DFT results

| compound | space group | method | remark | result |
|---|---|---|---|---|
| CrPd2Ni | I-4m2 | r2SCAN | doubtful | mean atomic volume 13.7 A^3/atom |
| titanium orthosilicate | F-43m | SevenNet-l3i5 (machine-learned potential) | - | K0 105 GPa |